[r²SCAN+rVV10] dehydroxylated pyrophyllite (Al2Si4O11) (P-1): lattice thermal conductivity along the a axis at 300 K from the Boltzmann transport equation with r2SCAN = 10.04 W/mK, lattice thermal conductivity along the b axis at 300 K (BTE, r2SCAN) = 10.27 W/mK, κ_L,c(300 K) from DFT (r2SCAN) + phonon BTE = 1.86 W/mK, phonon mean free path at which the normalized cumulative κ_L reaches 0.5 (BTE with r2SCAN, T = 300 K) = 8.8 nm, average lattice thermal conductivity κ_L at 300 K without isotope scattering (Boltzmann transport equation, r2SCAN) = 7.74 W/mK, τ_4ph⁻¹/τ_tot⁻¹ for heat-carrying modes (r2SCAN-BTE, T = 300 K) = 20.8 %
[r²SCAN+rVV10] Cu2CdGeTe2S2 (C2): lattice thermal conductivity along the a axis at 300 K from the Boltzmann transport equation with r2SCAN = 3.95 W/mK, lattice thermal conductivity along the b axis at 300 K (BTE, r2SCAN) = 4.15 W/mK, κ_L,c(300 K) from DFT (r2SCAN) + phonon BTE = 4.16 W/mK, phonon mean free path at which the normalized cumulative κ_L reaches 0.5 (BTE with r2SCAN, T = 300 K) = 135.1 nm, average lattice thermal conductivity κ_L at 300 K without isotope scattering (Boltzmann transport equation, r2SCAN) = 4.04 W/mK, τ_4ph⁻¹/τ_tot⁻¹ for heat-carrying modes (r2SCAN-BTE, T = 300 K) = 13.4 %
[r²SCAN] alpha-AlF3 (R-3c): lattice thermal conductivity along the a axis at 300 K from the Boltzmann transport equation with r2SCAN = 18.22 W/mK, lattice thermal conductivity along the b axis at 300 K (BTE, r2SCAN) = 18.22 W/mK, κ_L,c(300 K) from DFT (r2SCAN) + phonon BTE = 25.60 W/mK, phonon mean free path at which the normalized cumulative κ_L reaches 0.5 (BTE with r2SCAN, T = 300 K) = 12.7 nm, average lattice thermal conductivity κ_L at 300 K without isotope scattering (Boltzmann transport equation, r2SCAN) = 20.68 W/mK, τ_4ph⁻¹/τ_tot⁻¹ for heat-carrying modes (r2SCAN-BTE, T = 300 K) = 6.9 %; vs measured: AlF3 (phase not stated): thermal conductivity = 0.31 W/(m K) (cross-plane, 0.194-0.544 um film on sapphire)
[r²SCAN] MgBe₂Se₃ (#9): lattice thermal conductivity along the a axis at 300 K from the Boltzmann transport equation with r2SCAN = 20.05 W/mK, lattice thermal conductivity along the b axis at 300 K (BTE, r2SCAN) = 18.99 W/mK, κ_L,c(300 K) from DFT (r2SCAN) + phonon BTE = 19.33 W/mK, phonon mean free path at which the normalized cumulative κ_L reaches 0.5 (BTE with r2SCAN, T = 300 K) = 150.4 nm, average lattice thermal conductivity κ_L at 300 K without isotope scattering (Boltzmann transport equation, r2SCAN) = 21.55 W/mK, τ_4ph⁻¹/τ_tot⁻¹ for heat-carrying modes (r2SCAN-BTE, T = 300 K) = 6.0 %
[r²SCAN] Cd₂ZnO₃ (#44): lattice thermal conductivity along the a axis at 300 K from the Boltzmann transport equation with r2SCAN = 12.37 W/mK, lattice thermal conductivity along the b axis at 300 K (BTE, r2SCAN) = 9.08 W/mK, κ_L,c(300 K) from DFT (r2SCAN) + phonon BTE = 9.93 W/mK, phonon mean free path at which the normalized cumulative κ_L reaches 0.5 (BTE with r2SCAN, T = 300 K) = 37.8 nm, average lattice thermal conductivity κ_L at 300 K without isotope scattering (Boltzmann transport equation, r2SCAN) = 10.77 W/mK, τ_4ph⁻¹/τ_tot⁻¹ for heat-carrying modes (r2SCAN-BTE, T = 300 K) = 15.3 %
[r²SCAN] CuIn2AsTe2 (I-4m2) (remark: without scattering by electrons): lattice thermal conductivity along the a axis at 300 K from the Boltzmann transport equation with r2SCAN = 9.70 W/mK, lattice thermal conductivity along the b axis at 300 K (BTE, r2SCAN) = 9.70 W/mK, κ_L,c(300 K) from DFT (r2SCAN) + phonon BTE = 6.72 W/mK, average lattice thermal conductivity κ_L at 300 K without isotope scattering (Boltzmann transport equation, r2SCAN) = 8.80 W/mK, maximum directional lattice thermal conductivity at 300 K from the Boltzmann transport equation with r2SCAN = 9.70 W/mK
[r²SCAN] SrGeSe₂ (#26): lattice thermal conductivity along the a axis at 300 K from the Boltzmann transport equation with r2SCAN = 2.52 W/mK, lattice thermal conductivity along the b axis at 300 K (BTE, r2SCAN) = 1.85 W/mK, κ_L,c(300 K) from DFT (r2SCAN) + phonon BTE = 1.27 W/mK, phonon mean free path at which the normalized cumulative κ_L reaches 0.5 (BTE with r2SCAN, T = 300 K) = 11.0 nm, average lattice thermal conductivity κ_L at 300 K without isotope scattering (Boltzmann transport equation, r2SCAN) = 1.91 W/mK, τ_4ph⁻¹/τ_tot⁻¹ for heat-carrying modes (r2SCAN-BTE, T = 300 K) = 7.6 %
[r²SCAN] La₂MgGeO₆ (#148): lattice thermal conductivity along the a axis at 300 K from the Boltzmann transport equation with r2SCAN = 2.82 W/mK, lattice thermal conductivity along the b axis at 300 K (BTE, r2SCAN) = 2.82 W/mK, κ_L,c(300 K) from DFT (r2SCAN) + phonon BTE = 3.90 W/mK, phonon mean free path at which the normalized cumulative κ_L reaches 0.5 (BTE with r2SCAN, T = 300 K) = 8.0 nm, average lattice thermal conductivity κ_L at 300 K without isotope scattering (Boltzmann transport equation, r2SCAN) = 3.21 W/mK, τ_4ph⁻¹/τ_tot⁻¹ for heat-carrying modes (r2SCAN-BTE, T = 300 K) = 14.8 %
[r²SCAN] ZnGa₄As₄S (#160): lattice thermal conductivity along the a axis at 300 K from the Boltzmann transport equation with r2SCAN = 22.22 W/mK, lattice thermal conductivity along the b axis at 300 K (BTE, r2SCAN) = 22.22 W/mK, κ_L,c(300 K) from DFT (r2SCAN) + phonon BTE = 17.00 W/mK, phonon mean free path at which the normalized cumulative κ_L reaches 0.5 (BTE with r2SCAN, T = 300 K) = 198.5 nm, average lattice thermal conductivity κ_L at 300 K without isotope scattering (Boltzmann transport equation, r2SCAN) = 20.86 W/mK, τ_4ph⁻¹/τ_tot⁻¹ for heat-carrying modes (r2SCAN-BTE, T = 300 K) = 9.0 %
[r²SCAN] ordered CuAlTe₁.₅S₀.₅ (#5): lattice thermal conductivity along the a axis at 300 K from the Boltzmann transport equation with r2SCAN = 7.51 W/mK, lattice thermal conductivity along the b axis at 300 K (BTE, r2SCAN) = 6.26 W/mK, κ_L,c(300 K) from DFT (r2SCAN) + phonon BTE = 6.96 W/mK, phonon mean free path at which the normalized cumulative κ_L reaches 0.5 (BTE with r2SCAN, T = 300 K) = 160.5 nm, average lattice thermal conductivity κ_L at 300 K without isotope scattering (Boltzmann transport equation, r2SCAN) = 7.05 W/mK, τ_4ph⁻¹/τ_tot⁻¹ for heat-carrying modes (r2SCAN-BTE, T = 300 K) = 12.1 %
[r²SCAN+rVV10] AgZnInS₃ (#8): lattice thermal conductivity along the a axis at 300 K from the Boltzmann transport equation with r2SCAN = 1.74 W/mK, lattice thermal conductivity along the b axis at 300 K (BTE, r2SCAN) = 2.51 W/mK, κ_L,c(300 K) from DFT (r2SCAN) + phonon BTE = 1.66 W/mK, phonon mean free path at which the normalized cumulative κ_L reaches 0.5 (BTE with r2SCAN, T = 300 K) = 23.8 nm, average lattice thermal conductivity κ_L at 300 K without isotope scattering (Boltzmann transport equation, r2SCAN) = 2.03 W/mK, τ_4ph⁻¹/τ_tot⁻¹ for heat-carrying modes (r2SCAN-BTE, T = 300 K) = 36.6 %
[r²SCAN] Sr4GeN4 (P21/c): lattice thermal conductivity along the a axis at 300 K from the Boltzmann transport equation with r2SCAN = 2.32 W/mK, lattice thermal conductivity along the b axis at 300 K (BTE, r2SCAN) = 1.66 W/mK, κ_L,c(300 K) from DFT (r2SCAN) + phonon BTE = 1.63 W/mK, phonon mean free path at which the normalized cumulative κ_L reaches 0.5 (BTE with r2SCAN, T = 300 K) = 29.2 nm, average lattice thermal conductivity κ_L at 300 K without isotope scattering (Boltzmann transport equation, r2SCAN) = 1.88 W/mK, τ_4ph⁻¹/τ_tot⁻¹ for heat-carrying modes (r2SCAN-BTE, T = 300 K) = 7.0 %